Calculated properties

- C vacancy near the SiO$_2$/4H-SiC(0001) and (000-1) interfaces, at a depth of 3.8 Å in 4H-SiC, measured from interface 1 between its Si face (0001) and SiO$_2$: HSE06 hybrid DFT (remark: one site in one model; shallow levels aren't counted) stable charge with the Fermi level at the VBM of 4H-SiC 2 e, stable charge with the Fermi level at the CBM of 4H-SiC -2 e